{"compound": "amorphous HfO2 with 6.7 OH per nm²", "system": "reaction [C4H9O3P]H* + Hf(MeCp)2Me(OMe) → [C4H9O3P]Hf(MeCp)2(OMe)* + CH4 (Hf(MeCp)2Me(OMe) = methoxo(methyl)bis(methylcyclopentadienyl)hafnium) at a full inhibitor layer of butylphosphonic acid (bound by BuPO3H2 + OH* → PC4H10O3* + H2O; 3.3 per nm²), less one molecule per cell,, 1.19 nm² cell, gas at 10 Pa", "method": "transition-state theory on rev-vdW-DF2//r2SCAN+rVV10", "remark": "not checked against measurements; an unconfirmed saddle; one patch of a glass that a learned potential made; with estimated vibrations", "log10 of net reaction events per site per second at 150 °C, disregarding competing reactions": -2.3, "log10 of net reaction events per site per second at 250 °C, disregarding competing reactions": -2.1, "log10 of net reaction events per site per second at 350 °C, disregarding competing reactions": -2.0}
{"compound": "gaseous NF2Br⁺", "system": "doublet, cation of: bromodifluoroamine", "method": "ωB97X-D3(BJ)", "harmonic frequency ω_1 (of 6 modes, lowest first) [1/cm]": 325, "harmonic frequency ω_2 (of 6 modes, lowest first) [1/cm]": 350, "harmonic frequency ω_3 (of 6 modes, lowest first) [1/cm]": 459, "harmonic frequency ω_4 (of 6 modes, lowest first) [1/cm]": 680, "harmonic frequency ω_5 (of 6 modes, lowest first) [1/cm]": 1186, "harmonic frequency ω_6 (of 6 modes, lowest first) [1/cm]": 1218}
{"compound": "beta-silicon nitride", "space_group": "P6_3/m, No. 176", "system": "C_Si–O_N complex, charge +1, on the N site with 3 Si at 1.73 Å, atom: C with 3 N at 1.38 to 1.40 Å, part of the defect", "method": "r2SCAN ΔSCF", "remark": "such values missed their lab check", "initial-state component of the C 1s XPS chemical shift, referenced to carbon substituting for silicon in the 0 charge state [eV]": 0.15}
{"compound": "amorphous InGaZnO4 with 6.9 OH per nm²", "system": "bis(ethylcyclopentadienyl)ruthenium adsorbed on a full inhibitor layer of butanethiol (bound by BuSH + OH* → C4H9S* + H2O; 5.2 per nm²), less one molecule per cell,, 1.16 nm² cell", "method": "transition-state theory on optB88-vdW//r2SCAN+rVV10", "remark": "not checked against measurements; one patch of a glass that a learned potential made; the slab has a lower form; with estimated vibrations", "Arrhenius activation energy of molecular desorption at 250 °C [eV]": 0.87, "log10[k_des,mol (s⁻¹)] at 150 °C": 7.8, "log10[k_des,mol (s⁻¹)] at 250 °C": 9.9, "log10[k_des,mol (s⁻¹)] at 350 °C": 11.2}